Formula; Symmetry; System; Functional; Remark; Result
monoclinic Zr2Te3SeCl4; Cm, monoclinic; -; DFT-PBEsol; doubtful: it relaxed to a cell whose proportions differ from the given one's by over 8%; lowest q = 0 optical phonon frequency ν_opt (minus sign if imaginary) 57.77 cm⁻¹
rhombohedral Sb4SSe3Te2; R3m, rhombohedral; -; rVV10; -; lowest q = 0 optical phonon frequency ν_opt (minus sign if imaginary) 14.66 cm⁻¹
orthorhombic Y2IrSi (yttrium iridium silicide); Amm2, orthorhombic; -; DFT-HSE06; -; lowest q = 0 optical phonon frequency ν_opt (minus sign if imaginary) 89.19 cm⁻¹
tetragonal Au2ZnSiO4; I-4, tetragonal; with the lattice vectors of Ag2ZnSiO4; SevenNet-l3i5 (machine-learned potential); -; lowest q = 0 optical phonon frequency ν_opt (minus sign if imaginary) -52.52 cm⁻¹
orthorhombic Ni5Al3 intermetallic; Cmmm, orthorhombic; -; DFT (LDA); -; lowest q = 0 optical phonon frequency ν_opt (minus sign if imaginary) 130.0 cm⁻¹
tetragonal NbFe2Ni intermetallic; P4/mmm, tetragonal; external pressure of 2.5 GPa; MACE-MPA-0 (machine-learned potential); -; lowest q = 0 optical phonon frequency ν_opt (minus sign if imaginary) 152.9 cm⁻¹
monoclinic ZnPb2Br5Cl; Cm, monoclinic; -; PET-OMat-S (machine-learned potential); -; lowest q = 0 optical phonon frequency ν_opt (minus sign if imaginary) -58.30 cm⁻¹
ZnAl2Se4; I-42m; -2% biaxial strain in the (110) plane; HISS; -; lowest q = 0 optical phonon frequency ν_opt (minus sign if imaginary) 94.38 cm⁻¹
tetragonal Au2AgCu intermetallic; P4/mmm, tetragonal; -; DFT-PBEsol; -; "lowest q = 0 optical phonon frequency ν_opt (minus sign if imaginary) 71.54 cm⁻¹; ab-plane electron-phonon resistivity at 300 K 2.504 μΩ·cm; c-axis electron-phonon resistivity at 300 K 3.199 μΩ·cm; EPC constant λ 0.165; electron MFP at 300 K 34.44 nm"
hexagonal ScPd2Al3 intermetallic; P6/mmm, hexagonal; -; DFT-HSE06; -; lowest q = 0 optical phonon frequency ν_opt (minus sign if imaginary) 43.83 cm⁻¹
L12 Fe3Ge; -; -3% uniaxial deformation along [111]; DFT-HSE06; -; lowest q = 0 optical phonon frequency ν_opt (minus sign if imaginary) 193.2 cm⁻¹
InGa3N4; Pmm2; -; DFT-PBEsol; -; lowest q = 0 optical phonon frequency ν_opt (minus sign if imaginary) 110.0 cm⁻¹